Within DFT-r2SCAN, an O atom (bonded to 3 In and 1 Zn; 3.78 Å from the defect) at an O vacancy (charge +2; the missing O was bonded to 2 In and 2 Zn; nearest metals Zn at 2.1 Å, Zn at 2.3 Å, In at 2.4 Å, In at 2.4 Å and Zn at 2.8 Å) in a-InZnO (In:Zn = 1:2) (remark: such values missed their lab check; a learned potential made the glass; includes a lasting rearrangement of the glass; the sign means little, as η is near 1) is found to have a quadrupole coupling C_Q of ¹⁷O of -2.69 MHz and a field-gradient asymmetry η of 0.98. Within DFT-r2SCAN, an O atom (bonded to 2 In and 2 Zn; 3.80 Å from the defect) at an O vacancy (charge 0; the missing O was bonded to 1 Ga and 3 Zn; nearest metals Zn at 1.2 Å, Ga at 1.9 Å, Zn at 2.3 Å, Zn at 2.6 Å and Zn at 3.6 Å) in amorphous multicomponent oxide with In, Ga and Zn cations in a mole ratio of 2:1:2 (remark: such values missed their lab check; a learned potential made the glass) is found to have a quadrupole coupling C_Q of ¹⁷O of -1.26 MHz and a field-gradient asymmetry η of 0.83. An O atom (bonded to 2 In, 1 Ga and 1 Zn; 3.96 Å from the defect) at an O vacancy (charge 0; the missing O was bonded to 1 In and 2 Ga; nearest metals In at 1.5 Å, Ga at 1.6 Å, Ga at 2.4 Å, Zn at 2.7 Å and In at 3.4 Å) in amorphous multicomponent oxide with In, Ga and Zn cations in a mole ratio of 3:1:1 was studied in DFT-r2SCAN (remark: such values missed their lab check; a learned potential made the glass; the sign means little, as η is near 1), where its quadrupole coupling C_Q of ¹⁷O equals 2.78 MHz and its field-gradient asymmetry η equals 0.96. An O atom (bonded to 4 In; 2.93 Å from the defect) at an O vacancy (charge 0; the missing O was bonded to 3 In and 1 Zn; nearest metals In at 2.0 Å, In at 2.1 Å, In at 2.5 Å, Zn at 2.8 Å and In at 3.0 Å) in a-InZnO (In:Zn = 2:1) was studied in DFT-r2SCAN (remark: such values missed their lab check; a learned potential made the glass; it may ionize in a larger cell), where its quadrupole coupling C_Q of ¹⁷O equals 1.55 MHz and its field-gradient asymmetry η equals 0.85. An O atom (bonded to 2 In and 1 Zn at 1.88 to 2.10 Å) in a-InZnO (In:Zn = 1:1) (defect-free, quenched sample 6) was studied in HSE06 on r2SCAN geometries (remark: such values missed their lab check; a learned potential made the glass), where its quadrupole coupling C_Q of ¹⁷O equals 4.24 MHz. Within DFT-r2SCAN, an O atom (bonded to 2 In and 2 Zn; 2.63 Å from the defect) at an O vacancy holding two H (charge 0; as two H on metals; the missing O was bonded to 3 In and 1 Zn; nearest metals In at 2.0 Å, In at 2.1 Å, Zn at 2.5 Å, In at 2.6 Å and Zn at 3.2 Å) in amorphous multicomponent oxide with In, Ga and Zn cations in a mole ratio of 2:1:3 (remark: such values missed their lab check; a learned potential made the glass) is found to have a quadrupole coupling C_Q of ¹⁷O of -2.85 MHz and a field-gradient asymmetry η of 0.79. An O atom (bonded to 3 In and 1 Ga at 1.93 to 2.29 Å) in a-InGaO (In:Ga = 3:1) (defect-free, quenched sample 5) was studied in HSE06 on r2SCAN geometries (remark: such values missed their lab check; a learned potential made the glass), where its quadrupole coupling C_Q of ¹⁷O equals 1.80 MHz. Within LAK on r2SCAN geometries, an O atom (bonded to 1 In, 1 Ga and 2 Zn; 3.54 Å from the defect) at interstitial H (charge -1; as a hydroxyl; nearest metals Ga at 2.5 Å, Zn at 2.5 Å, In at 3.0 Å, In at 3.0 Å and Ga at 3.0 Å) in amorphous In-Ga-Zn oxide (In:Ga:Zn = 1:3:6) (remark: such values missed their lab check; a learned potential made the glass; it may ionize in a larger cell; metals trap two of the electrons, and in HSE06 such forms are almost never as stable as charge +1; the sign means little, as η is near 1) is found to have a quadrupole coupling C_Q of ¹⁷O of 4.28 MHz.